Calculated properties

| Crystal | Symmetry | Method | Theoretical band-gap energy [eV] |
|---|---|---|---|
| Tl2PdCl4 | P4/mmm | r2SCAN+rVV10 | 0.92 |
| Ra$_2$NaIO$_6$ | P6$_3$/mmc | r2SCAN | 2.99 |